DFT results

compound & space group & method & result \\
\hline
intermetallic SrCaMgIn & F$\bar{4}$3m, cubic & r2SCAN meta-GGA & mean atoms-in-molecules (AIM) basin volume for Sr 22.3 Å³; mean atoms-in-molecules (AIM) basin volume for Ca 17.4 Å³; mean atoms-in-molecules (AIM) basin volume for Mg 34.3 Å³; mean atoms-in-molecules (AIM) basin volume for In 52.8 Å³ \\
intermetallic Mn$_{4}$Pd$_{5}$In & Pmmm, orthorhombic & r2SCAN meta-GGA & mean atoms-in-molecules (AIM) basin volume for Mn 11.6 Å³; mean atoms-in-molecules (AIM) basin volume for Pd 18.1 Å³; mean atoms-in-molecules (AIM) basin volume for In 15.9 Å³ \\
AcZn2AlSi & Imm2 & r2SCAN meta-GGA & mean atoms-in-molecules (AIM) basin volume for Ac 25.2 Å³; mean atoms-in-molecules (AIM) basin volume for Zn 18.6 Å³; mean atoms-in-molecules (AIM) basin volume for Al 13.1 Å³; mean atoms-in-molecules (AIM) basin volume for Si 25.8 Å³ \\
strontium lanthanum neptunium phosphide (Sr$_{2}$LaNpP$_{4}$) & P2/m, monoclinic & r2SCAN+rVV10 & mean atoms-in-molecules (AIM) basin volume for Sr 19.6 Å³; mean atoms-in-molecules (AIM) basin volume for La 21.8 Å³; mean atoms-in-molecules (AIM) basin volume for Np 20.7 Å³; mean atoms-in-molecules (AIM) basin volume for P 33.3 Å³ \\
rubidium gallium chloride (RbGaCl$_{3}$) & P2$_{1}$/c, monoclinic & r2SCAN+rVV10 & mean atoms-in-molecules (AIM) basin volume for Rb 28.2 Å³; mean atoms-in-molecules (AIM) basin volume for Ga 14.9 Å³; mean atoms-in-molecules (AIM) basin volume for Cl 35.8 Å³ \\
magnesium tin nitride (Mg$_{3}$SnN) & Pm$\bar{3}$m, cubic & r2SCAN meta-GGA & mean atoms-in-molecules (AIM) basin volume for Mg 5.8 Å³; mean atoms-in-molecules (AIM) basin volume for Sn 44.6 Å³; mean atoms-in-molecules (AIM) basin volume for N 20.7 Å³ \\
intermetallic Ta$_{5}$W$_{4}$Zn & P4/mmm, tetragonal & r2SCAN meta-GGA & mean atoms-in-molecules (AIM) basin volume for Ta 15.0 Å³; mean atoms-in-molecules (AIM) basin volume for W 19.0 Å³; mean atoms-in-molecules (AIM) basin volume for Zn 15.0 Å³ \\
langbeinite-type Rb$_{2}$Ca$_{2}$S$_{3}$O$_{12}$ & - & r2SCAN meta-GGA & mean atoms-in-molecules (AIM) basin volume for Rb 27.2 Å³; mean atoms-in-molecules (AIM) basin volume for Ca 11.9 Å³; mean atoms-in-molecules (AIM) basin volume for S 3.4 Å³; mean atoms-in-molecules (AIM) basin volume for O 17.4 Å³ \\
C14H12B2O4 & P21/c & r2SCAN+rVV10 & mean atoms-in-molecules (AIM) basin volume for C 11.5 Å³; mean atoms-in-molecules (AIM) basin volume for H 4.7 Å³; mean atoms-in-molecules (AIM) basin volume for B 2.1 Å³; mean atoms-in-molecules (AIM) basin volume for O 17.9 Å³ \\
SrV2O6 & C2/c & r2SCAN meta-GGA & mean atoms-in-molecules (AIM) basin volume for Sr 18.0 Å³; mean atoms-in-molecules (AIM) basin volume for V 7.8 Å³; mean atoms-in-molecules (AIM) basin volume for O 19.1 Å³ \\
HgK$_{2}$Cl$_{2}$F$_{2}$ & Pbam, orthorhombic & r2SCAN meta-GGA & mean atoms-in-molecules (AIM) basin volume for K 19.9 Å³; mean atoms-in-molecules (AIM) basin volume for Hg 19.1 Å³; mean atoms-in-molecules (AIM) basin volume for Cl 30.4 Å³; mean atoms-in-molecules (AIM) basin volume for F 17.8 Å³ \\
Sr3YZn4 & P4/mmm & r2SCAN meta-GGA & mean atoms-in-molecules (AIM) basin volume for Sr 21.8 Å³; mean atoms-in-molecules (AIM) basin volume for Y 18.5 Å³; mean atoms-in-molecules (AIM) basin volume for Zn 33.7 Å³ \\